monoclinic Cl2HgPb2S2 (C2/m) ((001)-plane biaxial strain: +2%) was studied in SevenNet-l3i5 (machine-learned potential), where its energy relative to the unstrained cell equals 3.002 meV/atom and its mean in-plane stress, positive in tension equals 0.710 GPa.
monoclinic BiS3ScSe2Sn2 (Cm) (ε_biax = +3.6% in the (001) plane, all other strains zero) was studied in PET-OMat-S (machine-learned potential), where its energy relative to the unstrained cell equals 19.04 meV/atom and its mean in-plane stress, positive in tension equals 2.771 GPa.
Within PET-OMat-S (machine-learned potential), BaSrY2O5 (P-1) (+1.5% biaxial strain in the (001) plane) is found to have an energy relative to the unstrained cell of 3.215 meV/atom and a mean in-plane stress, positive in tension of 1.968 GPa.
Within PET-OMAD-S (machine-learned potential), tetragonal BaNb5O8 (P4/m) ((001)-plane biaxial strain: -0.75%) is found to have an energy relative to the unstrained cell of 1.639 meV/atom and a mean in-plane stress, positive in tension of -2.806 GPa.
Within MACE-MPA-0 (machine-learned potential), hexagonal-diamond Ge (P63/mmc) (+3% shear strain between [0001] and [1-100]) is found to have an energy relative to the unstrained cell of 2.731 meV/atom and a shear stress of 1.227 GPa.
orthorhombic ordered Ge0.6Sn0.4Se0.2Te0.8 (Imm2) ((001)-plane biaxial strain: +2%) was studied in r²SCAN, where its energy relative to the unstrained cell equals 6.475 meV/atom and its mean in-plane stress, positive in tension equals 1.793 GPa.
Mg2AgF5 (Cmcm) (+1% biaxial strain in the (001) plane) was studied in SevenNet-l3i5 (machine-learned potential), where its energy relative to the unstrained cell equals 0.936 meV/atom and its mean in-plane stress, positive in tension equals 1.133 GPa.
Within PET-OMat-S+D3(BJ) (machine-learned potential), In4Te3 (Pnnm) (-4.5% biaxial strain in the (100) plane) is found to have an energy relative to the unstrained cell of 26.57 meV/atom and a mean in-plane stress, positive in tension of -2.951 GPa.
Within r2SCAN+rVV10+SOC, tetragonal Au4Ti (I4/m) ((001)-plane biaxial strain: +2%) is found to have an energy relative to the unstrained cell of 3.949 meV/atom and a mean in-plane stress, positive in tension of 1.863 GPa.
Within MEAM (force field), Co3Ni (P-6m2) (+0.5% biaxial strain in the (0001) plane) is found to have an energy relative to the unstrained cell of 0.636 meV/atom and a mean in-plane stress, positive in tension of 1.823 GPa.
Within N12, trigonal AsGaIn5Sb5 (P3m1) ((0001)-plane biaxial strain: +1.5%) is found to have an energy relative to the unstrained cell of 3.850 meV/atom and a mean in-plane stress, positive in tension of 1.222 GPa.
Within MEAM (force field), L10 CoPt (P4/mmm) (ε_biax = +4.5% in the (001) plane, all other strains zero) is found to have an energy relative to the unstrained cell of 80.10 meV/atom and a mean in-plane stress, positive in tension of 18.60 GPa.
Within PET-OMAD-S (machine-learned potential), Al5GaP5As (Pmm2) (+6.75% shear strain between [001] and [010]) is found to have an energy relative to the unstrained cell of 15.91 meV/atom and a shear stress of 3.647 GPa.
InGaS3 (P61) (+2% biaxial strain in the (0001) plane) was studied in r²SCAN, where its energy relative to the unstrained cell equals 2.965 meV/atom and its mean in-plane stress, positive in tension equals 1.063 GPa.
Cs2H2Te (C2/c) (+1% biaxial strain in the (010) plane) was studied in r²SCAN, where its energy relative to the unstrained cell equals 0.501 meV/atom and its mean in-plane stress, positive in tension equals 0.003 GPa.
tetragonal MoNb3Ru2 (P4/mmm) (uniaxial strain ε = -0.75% along [001]) was studied in MS0, where its energy relative to the unstrained cell equals 1.962 meV/atom and its uniaxial stress, positive in tension equals -2.219 GPa.
trigonal PtS6Se2Zr3 (P3m1) (ε_biax = -4.5% in the (0001) plane, all other strains zero) was studied in r2SCAN+D3(BJ), where its energy relative to the unstrained cell equals 56.48 meV/atom and its mean in-plane stress, positive in tension equals -9.539 GPa.
Within MACE-MPA-0 (machine-learned potential), tetragonal AgK5O2Pd (P4/mmm) (uniaxial ε_[001] = +2%, ε_⊥ = 0) is found to have an energy relative to the unstrained cell of 1.685 meV/atom and a uniaxial stress, positive in tension of 0.813 GPa.
CaPd4O8 (R-3m) (-3% biaxial strain in the (0001) plane) was studied in LDA, where its energy relative to the unstrained cell equals 16.49 meV/atom and its mean in-plane stress, positive in tension equals -6.824 GPa.
Within Tersoff (force field), SiGe4 (R-3m) (-1% biaxial strain in the (11-20) plane) is found to have an energy relative to the unstrained cell of 2.564 meV/atom and a mean in-plane stress, positive in tension of -1.914 GPa.
Within PET-MAD-S 1.6 (machine-learned potential), orthorhombic N6TaTiZr4 (Amm2) (ε_biax = +2% in the (100) plane, all other strains zero) is found to have an energy relative to the unstrained cell of 16.98 meV/atom and a mean in-plane stress, positive in tension of 11.25 GPa.
monoclinic Ba2SnTe3 (C2/c) (ε_biax = +1.5% in the (001) plane, all other strains zero) was studied in r²SCAN, where its energy relative to the unstrained cell equals 3.702 meV/atom and its mean in-plane stress, positive in tension equals 1.006 GPa.
monoclinic TaAs2 (tantalum diarsenide) (C2/m) (strained +1.5% in shear between [010] and [001]) was studied in r²SCAN, where its energy relative to the unstrained cell equals 1.339 meV/atom and its shear stress equals 1.588 GPa.
orthorhombic Ag2Cu4Pt (Imm2) (uniaxial strain ε = +3.6% along [100]) was studied in PET-OMAD-S (machine-learned potential), where its energy relative to the unstrained cell equals 4.388 meV/atom and its uniaxial stress, positive in tension equals 2.432 GPa.
Within PET-OMat-S (machine-learned potential), tetragonal AlFe2Ti (P4/mmm) (ε_biax = -2.25% in the (100) plane, all other strains zero) is found to have an energy relative to the unstrained cell of 15.86 meV/atom and a mean in-plane stress, positive in tension of -9.740 GPa.
Within SevenNet-l3i5 (machine-learned potential), CoPd (Pmma) (+1.5% biaxial strain in the (001) plane) is found to have an energy relative to the unstrained cell of 4.439 meV/atom and a mean in-plane stress, positive in tension of 3.465 GPa.
SiO2 (Ia-3d) (+0.75% biaxial strain in the (111) plane) was studied in PBEsol, where its energy relative to the unstrained cell equals 0.792 meV/atom and its mean in-plane stress, positive in tension equals 1.020 GPa.
Within r²SCAN, La2AgAuO4 (P-1) (+2% uniaxial strain along [010], other dimensions held) is found to have an energy relative to the unstrained cell of 2.568 meV/atom and a uniaxial stress, positive in tension of 2.498 GPa.
Within PET-OMat-S (machine-learned potential), orthorhombic Co4Ni (Immm) ((100)-plane biaxial strain: +0.8%) is found to have an energy relative to the unstrained cell of 1.663 meV/atom and a mean in-plane stress, positive in tension of 3.041 GPa.
rhombohedral B5Ga2N6P (R3m) ((0001)-plane biaxial strain: +1%) was studied in MACE-MPA-0 (machine-learned potential), where its energy relative to the unstrained cell equals 2.256 meV/atom and its mean in-plane stress, positive in tension equals 4.427 GPa.
Within PBEsol, monoclinic Bi2WO6 (bismuth tungstate) (C2/m) (uniaxial ε_[010] = -4.5%, ε_⊥ = 0) is found to have an energy relative to the unstrained cell of 33.88 meV/atom and a uniaxial stress, positive in tension of -16.53 GPa.
Within PET-OMAD-S (machine-learned potential), CdHg2S2Se (R3m) (-2.25% biaxial strain in the (0001) plane, other dimensions held) is found to have an energy relative to the unstrained cell of 10.93 meV/atom and a mean in-plane stress, positive in tension of -3.101 GPa.